Calculated properties

W2C in P-31m, Ir atom occupying a C lattice site, lowest of the nonequivalent sites, elemental-reference or zero-vacancy-energy bounds for the rich limits, equilibrium with other compounds disregarded / PBEsol on r2SCAN geometries (remark: not checked against measurements) / defect formation energy of dissolved Ir, W-rich chemical potentials, bulk Ir reference: 4.60 eV / defect formation energy of dissolved Ir, C-rich chemical potentials, bulk Ir reference: 4.81 eV
ZrSi2 in Cmcm, Cd atom occupying a Si lattice site, lowest of the nonequivalent sites, elemental-reference or zero-vacancy-energy bounds for the rich limits, equilibrium with other compounds disregarded / RPBE on r2SCAN geometries (remark: not checked against measurements) / defect formation energy of dissolved Cd, Zr-rich chemical potentials, bulk Cd reference: 0.03 eV / defect formation energy of dissolved Cd, Si-rich chemical potentials, bulk Cd reference: 0.86 eV
amorphous Ta50N32O18 with one added Pt atom, starting positions at the largest voids, after relaxation, mean over sites / r2SCAN meta-GGA (remark: not checked against measurements; a learned potential made the glass; the glass settled further at some sites) / dissolution energy relative to bulk Pt: 0.17 eV
WSi2 in I4/mmm, interstitial S, most stable site, S next to 6 Si and 2 W, S taken from S2 gas / r2SCAN meta-GGA (remark: not checked against measurements) / E_sol (no ZPE): 6.58 eV / zero-point-corrected energy of solution ΔE_sol: 6.65 eV